Computed values

non-crystalline InGaZnO4 formed by cooling at 3 kelvin per picosecond, nearest metal to an H on metal at an O vacancy holding two H (charge 0) | r2SCAN ΔSCF (remark: not checked against measurements; a learned potential made the glass; some sites include a lasting rearrangement of the glass) | highest In 3d core-level shift among 5 In sites, relative to the mean In 3d binding energy of the defect-free film 0.48 eV | dispersion (1 s.d.) of indium 3d core-level shifts among the 5 such sites occupied by indium 0.31 eV